Computed values

DFT (r2SCAN) run on ZrTiC [No. 12] finished: interband part of Im ε(ω) at a photon energy of 3 eV = 10, interband part of Im ε(ω) at a photon energy of 5 eV = 10
DFT (r2SCAN) run on YPt₂Cu₃ [No. 44] (remark: metallic, and in good metals electrons carry most of the heat) finished: carrier thermal conductivity at 300 K according to the Wiedemann–Franz law = 46 W/(m·K), B/G ratio = 2.65, speed of longitudinal sound waves = 4.29 km s⁻¹, transverse elastic wave velocity vt = 2.15 km s⁻¹, average sound velocity = 2.41 km s⁻¹, θ_Debye = 286 K, κph,min = 0.76 W/(m·K)
r2SCAN+rVV10 run on RbGeVSe₃ [No. 11] finished: net magnetization = 0.3 μB/atom
r2SCAN+rVV10 run on C₁₂H₈N₂O₄S₃ [No. 2] finished: theoretical direct gap Eg^dir = 2.08 eV
DFT (r2SCAN) run on CrMnFe₂ [No. 71] finished: shortest Cr–Mn distance = 2.48 Å, shortest Fe–Fe distance = 2.48 Å
DFT (r2SCAN) run on Ca3Hf3TaN8 [R-3m] finished: total spin magnetic moment with spin-orbit coupling = 0.69 μB per formula unit
r2SCAN+rVV10 shifted to the HSE06 gap run on ZnInAlTe₂Se₂ [No. 5] finished: refractive index along c* at a wavelength of 589 nm = 2.93, refractive index along the b axis at 589 nm = 2.94, refractive index n along [100] at λ = 589 nm = 3.34
DFT (r2SCAN) run on ErBiGeO₅ [No. 61] (remark: 4f levels left out) finished: energy above the convex hull = 0.0 meV per atom, mass density = 7.92 g cm⁻³, SOC-corrected formation energy = -2.373 eV/atom
DFT (r2SCAN) run on La₂TiIr₃Si₄ [No. 115] finished: La 5d PDOS at EF (states/eV/La atom) = 0.68, La 4f PDOS at EF (states/eV/La atom) = 0.12, Ti 3d PDOS at EF (states/eV/Ti atom) = 1.25, Ir 5d PDOS at EF (states/eV/Ir atom) = 0.56, Si 3p PDOS at EF (states/eV/Si atom) = 0.40
DFT (r2SCAN) run on CaScAu2Ga2 [P-3m1] finished: color coordinate L* = 76, a* = -1, colour coordinate b* = 6, CIELAB chroma C* = 6
DFT (r2SCAN) run on V₆PtIn [No. 200] finished: E_form = -0.2 eV/atom
DFT (r2SCAN) run on TlScSiS₄ [No. 11] finished: cell volume per atom = 24 Å^3/atom
DFT (r2SCAN) run on Ba₂Pt₃Zn₆ [No. 189] finished: unscreened free-electron (Drude) plasma energy = 4.55 eV, lowest bare plasma energy over all polarisations = 4.46 eV, energy of the lowest plasmon mode = 10.84 eV, −ε1/ε2 at 633 nm = 0.59, opaque-surface solar absorptance α_sol = 37 %, luminous transmittance of a 10 nm thick film = 30 %
DFT (r2SCAN) run on YZrAs₂ [No. 166] finished: average Bader volume of Y = 15.3 Å^3, average Bader volume of Zr = 14.8 Å^3, average Bader volume of As = 29.4 Å^3
r2SCAN+rVV10 run on Cs₂IrOCl₅ [No. 63] finished: absolute local spin moment on Ir including SOC = 0.52 μB, absolute local spin moment on O including SOC = 0.77 μB
hybrid DFT (HSE06) run on La2Bi4O9 [C2] finished: theoretical bandgap = 2.6 eV